Computed values

With DFT (PBEsol), we obtain for ordered MnSe₀.₂Te₀.₈ [I4̄m2, tetragonal] (ferromagnetic (110) sheets with alternating magnetization) a magnetic moment of 0.0 μB/atom.
Calculations on Cr4MoN3 [P63/mmc] with HSE06 hybrid DFT yield a magnetic moment of 0.1 μB/atom.
Calculations on AlFe₂ [P3̄m1, trigonal] with r2SCAN meta-GGA yield a magnetic moment of 1.6 μB/atom.
With DFT (PBEsol), we obtain for VLiCs₂I₆ [P3̄m1, trigonal] (+3% [0001] uniaxial strain) a magnetic moment of 0.2 μB/atom.